Calculated properties

transition-state theory on r2SCAN+rVV10 (no better than guessing on published processes) run on bare Pt(111) vs. a-HfO2 (6.7 OH/nm²), initial uptake of MoO2Cl2 after the inhibitor acetylacetone (enol) (100 Pa; a layer with a one-molecule gap in each cell wherever it stays), precursor at 10 Pa (remark: this method missed its lab check on sticking probabilities; first steps on ideal surfaces, not a film's selectivity; one patch of a glass that a learned potential made; this approach missed its lab check on selectivity; uptake on HfO2 is rough; uptake on Pt(111) may be too low) finished: log10[uptake rate on Pt(111) / uptake rate on HfO2] at 250 °C = 0.0